Computed values

When gaseous CoCl2(PMe3) (name: dichloro(trimethylphosphine)cobalt) is calculated with ωB97M-V//ωB97X-D3(BJ), the Co(3d) character of the attached electron's orbital at the anion's equilibrium geometry is 89 %, the Cl(3p) character of the attached electron's orbital at the anion's equilibrium geometry is 4 % and the √⟨r²⟩ of the excess-electron orbital at the anion's equilibrium structure is 1.1 angstrom.

We ran ωB97M-V//ωB97X-D3(BJ) on gaseous CoH(CO)3 (name: tricarbonylhydridocobalt) and found that its Co(3d) character of the attached electron's orbital at the anion's equilibrium geometry is 36 %, its C(2p) character of the attached electron's orbital at the anion's equilibrium geometry is 28 %, its H(1s) character of the attached electron's orbital at the anion's equilibrium geometry is 15 %, its O(2p) character of the attached electron's orbital at the anion's equilibrium geometry is 11 %, its Co(4s) character of the attached electron's orbital at the anion's equilibrium geometry is 5 % and its portion of the geometry-optimised anion's extra-electron orbital falling outside the shells occupied in the free atoms is 5 %.